DFT results

crystal & space group & case & functional & result \\
\hline
Pb4MgSe3Te2 & R-3m & - & PET-OMat-S (machine-learned potential) & GH 20.71 GPa; VRH-averaged elastic modulus E 53.73 GPa; stiffness matrix element C11 64.28 GPa; stiffness matrix element C12 30.65 GPa; stiffness matrix element C13 34.42 GPa; stiffness matrix element C33 70.09 GPa \\
LaInS2 & R-3m & at 1.5 GPa & HSE06 & calculated smallest valence-to-conduction band gap at the same k-point 2.535 eV; reciprocal of the direction-averaged inverse hole effective mass 0.329 m₀ \\
Ba2Mg2SiGe & Pmc21 & - & AK13 & strong-absorption onset (α = 10 μm⁻¹) 1.525 eV; reflectance (589 nm) 47.14 %; index of refraction at 589 nm 4.474; 589 nm extinction coefficient 1.973; index of refraction at 193 nm 0.719; 193 nm extinction coefficient 1.708 \\
GaAg3 & P63/mmc & - & PBEsol & calculated E_gap 0.00 eV \\